Simulation summary

When interstitial molybdenum in baddeleyite-type hafnia (net magnetization 1 μB (q = +3), 2 μB (q = +2), metastable geometry for q = +2) is calculated with HISS (remark: a lower electronic state was found; the host also self-traps holes; such barriers missed their lab check, and real ones can be far lower), the Marcus barrier for valence-band hole capture by the +2 charge state is 0.78 eV. We ran transition-state theory on rev-vdW-DF2//r2SCAN+rVV10 on the reaction Mo(PhEt)2 → Mo(PhEt)* + PhEt* (Mo(PhEt)2 = bis(ethylbenzene)molybdenum) at a full inhibitor layer of butylphosphonic acid (bound by BuPO3H2 → PC4H10O3* + ½ H2; 5.9 per nm²), less one molecule per cell, on bare molybdenum(110) (at a gas pressure of 10 Pa, in a 1.54 nm² simulation cell) (remark: not checked against measurements; a structure isn't fully relaxed; a surface atom is drawn up, over an unknown barrier; from a constrained structure, not a true saddle; its electronic state is in doubt; the inhibitors move aside, over an unknown barrier; the reference layer relaxed to a lower form; with estimated vibrations) and found that its decadic logarithm of the rate coefficient in s⁻¹ for reaction out of the adsorbed state at 250 °C is -71.4. We ran r2SCAN+rVV10 on CH4 adsorbed on CH3-terminated Si(111), with one CH3 on each top Si atom (molecularly adsorbed at 0.87 per nm²) (remark: not checked against measurements) and found that its adsorption energy (negative if bound) is -0.10 eV. We ran B2GP-PLYP-D3(BJ)//ωB97X-D3(BJ) on the gas-phase dissociative ionization e⁻ + SeCl(NHMe) → SeCl⁺ + NHMe + 2 e⁻ (remark: not checked against measurements) and found that its 0 K thermochemical threshold energy is 11.76 eV. When the reaction WSCl4(g) + e⁻ → WSCl3⁺(g) + Cl(g) + 2e⁻ is calculated with r2SCAN-D4//ωB97X-D3(BJ) (remark: not checked against measurements), the 0 K thermochemical threshold energy is 10.66 eV. When a Pca2_1 Hf0.5Zr0.5O2(001) ferroelectric capacitor with Rh(001) electrodes under short-circuit boundary conditions (8 cation planes in the ordered alloy film, lattice mismatch taken up by straining the fcc rhodium, sharp-interface monodomain model, polarization relative to the cubic fluorite parent) is calculated with PBEsol with a finer k-mesh on r2SCAN+rVV10 geometries (remark: the same calculation in r2SCAN+rVV10 missed its lab check; the electrode is strained by up to 6.2%; an electrode reconstructed; includes any change in the interface's bonding), the switching-induced shift of the electron injection barrier (P away from minus toward the electrode) is -0.37 eV. When the gas-phase reaction MoOF4 + SiH(NH2)3 → MoH(O)F3 + SiF(NH2)3 (second reactant: a molecular model of a hydride on nitride; surface modeled: silicon nitride) is calculated with ωB97X-D3(BJ), the reacting Mo-F bond length in reactant 1 is 1.84 Å, the Mayer bond index for the Mo-F bond that reacts in the first reactant is 0.90, the Hirshfeld atomic charge on molybdenum in reactant 1 is 1.13 e, the reacting Si-H bond distance in reactant 2 is 1.49 Å, the Mayer bond order of the reacting Si-H bond in the second reactant is 0.95 and the charge on the silicon centre in the second reactant by Hirshfeld partitioning is 0.42 e. When a 5-atom Rh cluster on α-cristobalite SiO2(101) with 4.9 Si-CH3 per nm² is calculated with r2SCAN+rVV10 (remark: this method missed its lab check; reactions weren't searched for, so a lower one may exist), the energy of the configuration with broken surface bonds relative to the lowest-energy intact one is -0.45 eV. When the gas-phase reaction Ru(guan)2 → Ru(guan) + guan (guan: N,N'-diisopropyl-2-dimethylamidoguanidinato) is calculated with a collision-limit estimate on ωB97M-V//PBE0-D3(BJ) (remark: not checked against measurements; a ground state's spin is unsure), the maximum possible log10 k∞ at 200 °C, k∞ in s⁻¹ is -26.3, the maximum possible log10 k∞ at 300 °C, k∞ in s⁻¹ is -17.9 and the maximum possible log10 k∞ at 400 °C, k∞ in s⁻¹ is -12.0. We ran transition-state theory with Eckart tunneling on ωB97M-V//ωB97X-D3(BJ) on the metathesis reaction SiF4 + Si2H6 → SiHF3 + SiH3SiH2F in the gas phase (remark: not checked against measurements) and found that its log10 of the ratio of reaction rate to collision rate at 100 °C in the high-pressure limit is -27.8, its log10 of the ratio of reaction rate to collision rate at 200 °C in the high-pressure limit is -22.8, its log10 of the ratio of reaction rate to collision rate at 300 °C in the high-pressure limit is -19.6 and its log10 of the ratio of reaction rate to collision rate at 400 °C in the high-pressure limit is -17.3. When the band of the C-C stretch of CH bonded to C and Si (one mode per cell) at the reacting site after the step C2H2(g) → C2H2* (at the two atoms of one dimer (bare Si and bare Si)) on otherwise H-covered 3C-SiC(001)-2×1 (cell area 1.5 nm²) is calculated with r2SCAN+rVV10 (remark: not checked against measurements; the product may have lower forms), the IR band intensity per simulation cell (electric field along the surface normal) is 0.2 km/mol. When the CCHCH2CC/Ir(111) adsorption system is calculated with optB88-vdW//rev-vdW-DF2 (remark: the same calculation in rev-vdW-DF2 missed its lab check), the E_f (vs. CH4(g), H2(g)) is 5.30 eV. When the gas-phase dissociation BHMe2 → BMe2 + H is calculated with ωB97M-V//ωB97X-D3(BJ) (remark: not checked against measurements), the bond strength (BDE, 0 K) is 4.46 eV. We ran harmonic transition-state theory on RPBE//rev-vdW-DF2 on the reaction Al(CH3)2* → Al(CH3)* + CH3* on Al/Ir-terminated IrAl(110) and found that its base-10 logarithm of the forward reaction rate constant in s⁻¹ at 200 °C is 10.2, its base-10 logarithm of the forward reaction rate constant in s⁻¹ at 300 °C is 10.7, its base-10 logarithm of the forward reaction rate constant in s⁻¹ at 400 °C is 11.0 and its log10 of the reverse rate constant in s⁻¹ at 300 °C, per site at unit coverages is 5.6. We ran r2SCAN on tantalum nitride in P-6m2, no. 187 (WC-type, uniaxial tension along [0001], other stress components relaxed) (remark: not checked against measurements; approximate; only a few wavevectors were tested) and found that its Cauchy stress at the first lattice instability (soft-phonon type) is 88.2 GPa and its tensile engineering strain at first instability is 15.2 %. We ran r2SCAN+rVV10 on 2,2,6,6-tetramethyl-3,5-heptanedione (enol) adsorbed on bare ruthenium(0001) (1.57 nm² supercell) and found that its adsorption energy for molecular (undissociated) adsorption, negative if favourable is -2.46 eV. We ran rev-vdW-DF2 on a 3-atom nickel nucleus on the clean MgO(100) surface (most stable configuration found, no reaction with the surface) (remark: the same calculation in r2SCAN+rVV10 missed its lab check) and found that its −E_form per atom of the adsorbed cluster, relative to isolated adatoms (positive = stable) is 0.94 eV, its energy cost of splitting off one atom as an isolated adatom is 1.68 eV and its energy per atom above the bulk-metal reference is 2.13 eV. We ran PBEsol on r2SCAN+rVV10 geometries on an unsupported (100) thin film of brookite-phase TiO2 with 5 cation layers (pristine surface, indexed using lattice parameters 9.2, 5.4 and 5.1 Å) (remark: not checked against measurements) and found that its surface formation energy (mean of both faces) is 1.03 J/m2 and its absolute vacuum-level difference between the two surfaces is 0.16 eV. We ran PBEsol on randomly placed Ru atoms on Ta sites in TaC in Fm-3m (12.0 per 100 lattice sites, or 24% of the Ta sites) and found that its g(EF), electronic density of states per atom at the Fermi level is 0.27 states/(eV atom). We ran HSE06 (relaxed in HSE06) on Cl_O in amorphous In-Ga-Zn-O (In:Ga:Zn = 1:1:4) (mean over sites, Fermi level at the conduction band minimum, against ½Cl2 and ½O2) (remark: a learned potential made the glass; not checked against measurements; some of its traps are shallow in r2SCAN, and may ionise in a larger cell) and found that its defect formation energy, q = -1 is 2.77 eV. We ran r2SCAN ΔSCF on r2SCAN+rVV10 geometries on a Ti atom (bonded to 4 N, and to Co of the surface) of intact adsorbed Ti(NMe2)4 on bare CoSi2(111), ending in a Si-Co-Si trilayer (coverage 0.91 per nm²) (remark: not checked against measurements; less sure for a transition metal in a compound) and found that its core-level Ti 2p3/2 binding-energy shift (relative to Ti bonded to 4 N in gaseous Ti(NMe2)4, after adding the adsorbate-free surface's work function) is 0.03 eV, its initial-state part of the Ti 2p3/2 shift (relative to Ti bonded to 4 N in gaseous Ti(NMe2)4, after adding the adsorbate-free surface's work function) is 3.17 eV and its final-state (screening) part of the Ti 2p3/2 shift (relative to Ti bonded to 4 N in gaseous Ti(NMe2)4, after adding the adsorbate-free surface's work function) is -3.14 eV. When an O atom (of a hydroxyl; neighbours Ga at 1.87 Å (which has 4 O), Ga at 1.95 Å (5 O); H at 1.002 Å; 1.0 Å from the defect) at interstitial H (charge +1; as a hydroxyl; nearest metals Ga at 2.4 Å, Ga at 2.4 Å, Ga at 2.7 Å, Ga at 2.7 Å and Ga at 2.7 Å) in a-Ga2O3 (1 eV broadening, energies calibrated against the measured ZnO peak) is calculated with r2SCAN with half a core hole (remark: such values missed their lab check; a learned potential made the glass), the photon energy at which the O K-edge absorption cross section first reaches 0.25 Mb is 534.14 eV, the centroid energy of the O K-edge absorption spectrum between 528 and 548 eV is 540.60 eV, the position of the 1st of 2 absorption peaks at the O K edge is 537.8 eV and the O K-edge absorption peak energy (2nd of 2 peaks) is 541.2 eV. We ran r2SCAN+rVV10 on Pca2₁ Hf0.5Zr0.5O2 with 6.25% Al on cation sites, compensated by vacancies on 1.56% of O sites ((001) layer under equibiaxial strain of -2%, one Hf15Zr15Al2O63 special quasi-random cell, domain-wall-free switching through Pbcm with oxygen displaced across the cation layers) (remark: this method missed its lab check; real films switch at far lower fields) and found that its forward-switching intrinsic Ec, from the steepest gradient of the energy–polarization path is 16.5 MV/cm and its intrinsic Ec from the steepest slope of the path (backward) is 12.6 MV/cm. When the reaction SiH3Br* → SiH2Br* + H* on Si-terminated NbSi2(10-12) is calculated with RPBE//rev-vdW-DF2 (remark: it probably has a faster way to split), the activation barrier relative to the adsorbed reactant is 0.02 eV and the transition-state energy relative to the gas-phase reactant is -0.21 eV.